Computed values

Rb2KAu3Sb2 (R-3m) by GGA-PBEsol -> electron band mass 0.28 m0
In4Al3Sb7 (R3m), R3m atomic arrangement with 29% mixed pairs by r²SCAN -> electron band mass 0.05 m0
In2AlTeSe2 (Cm), under biaxial strain of -1% in the (001) plane by r²SCAN+D3(BJ) -> electron band mass 0.18 m0
Hf2Zr2S7Se (P3m1), -1% axial strain in the [0001] direction by HSE06+D3 -> electron band mass 0.65 m0
SnZn5SeTe5 (Cm) by GGA-PBEsol -> electron band mass 0.25 m0
In2Si2O7 (P21/m), on the lattice of Y2Si2O7 by EV93 -> electron band mass 0.36 m0
MnGe7SeTe7 (Cm) by r²SCAN -> electron band mass 0.22 m0
Sr2HgPAs (Cmc2_1) by BLYP (remark: doubtful: the gap is so narrow that the bands may be inverted) -> electron band mass 0.09 m0